Calculated properties

TiZnIn2 (space group P4/mmm) / HSE03 / Debye characteristic temperature from elastic data 326.4 K
KIrS2 (space group P-3m1) / DFT-PBEsol / Debye characteristic temperature from elastic data 317.9 K
CdZrN2 (space group P3m1) / DFT-PBEsol / Debye characteristic temperature from elastic data 403.0 K
BaPdBi2 (space group Cmcm) / DFT-PBEsol / Debye characteristic temperature from elastic data 159.8 K
FeB-type hafnium monosilicide / DFT-r2SCAN / Debye characteristic temperature from elastic data 412.3 K
Pd3Sb2 (space group Ibam) / DFT-PBEsol / Debye characteristic temperature from elastic data 227.7 K
TiRhCoTl (space group F-43m) / DFT-PBEsol / Debye characteristic temperature from elastic data 268.2 K
BeZn4S3Se2 (space group I-4m2) / DFT-PBEsol / Debye characteristic temperature from elastic data 351.3 K
K5AgO2Po (space group P4/mmm) / WC / Debye characteristic temperature from elastic data 198.9 K
Cd2CoC10N4O8H14Cl4 (space group P-1) / DFT-HSE06 / Debye characteristic temperature from elastic data 262.2 K
ordered Cs0.5Rb1.5S (space group P-4m2) / vdW-DF-C09 / Debye characteristic temperature from elastic data 139.7 K
NbV8Mo (space group C2/m) / DFT-PBEsol / Debye characteristic temperature from elastic data 373.1 K
NaIrS2 (space group P-3m1) / DFT-r2SCAN / Debye characteristic temperature from elastic data 332.6 K
ordered Cd0.75Zn0.25Se (space group R3m) / DFT (LDA) / Debye characteristic temperature from elastic data 184.9 K
ordered Mg0.5Hg0.5GeP2 (space group I-4) / DFT-r2SCAN / Debye characteristic temperature from elastic data 339.9 K
Pt2NiAg3 (space group C2/m) / DFT-PBEsol / Debye characteristic temperature from elastic data 275.9 K
RbLiHgTe2 (space group I-4m2) / DFT (LDA) / Debye characteristic temperature from elastic data 149.0 K
neptunium monosulfide (NpS) (space group Fm-3m) / DFT-PBEsol / Debye characteristic temperature from elastic data 269.5 K
BiAsTe (space group Pnma) / DFT-r2SCAN / Debye characteristic temperature from elastic data 164.8 K
La3Al15Zr5O37 (space group Cc) / DFT-PBEsol (remark: doubtful: the cell isn't fully relaxed) / Debye characteristic temperature from elastic data 563.2 K
Sr2CuPBi (space group P2_1/m) / DFT-PBEsol / Debye characteristic temperature from elastic data 177.0 K
Ni2CuSb (space group P4/mmm) / DFT-r2SCAN / Debye characteristic temperature from elastic data 345.4 K
ordered Cd0.8Mg0.2S0.2Te0.8 (space group R3m) / DFT-PBEsol / Debye characteristic temperature from elastic data 170.1 K
Ba2OPo (space group P4/nmm) / DFT-PBEsol / Debye characteristic temperature from elastic data 168.7 K
Al5As4Sb (space group I-4) / DFT-PBEsol / Debye characteristic temperature from elastic data 355.3 K
ScZrFeGe2 (space group C2/m) / DFT-r2SCAN / Debye characteristic temperature from elastic data 451.8 K
ZrIrCo4 (space group F-43m) / DFT-r2SCAN / Debye characteristic temperature from elastic data 385.6 K
delta-AuSn (space group P6_3/mmc) / DFT-HSE06 / Debye characteristic temperature from elastic data 164.4 K
HfNi3 (space group Pmmn) / DFT-HSE06 / Debye characteristic temperature from elastic data 368.4 K
Ca2PtO4 (space group Cmmm) / WC / Debye characteristic temperature from elastic data 425.2 K
BeZn6Se7 (space group R3m) / DFT-HSE06 / Debye characteristic temperature from elastic data 290.9 K
LiNbTe2 (space group P6_3/mmc) / WC / Debye characteristic temperature from elastic data 272.2 K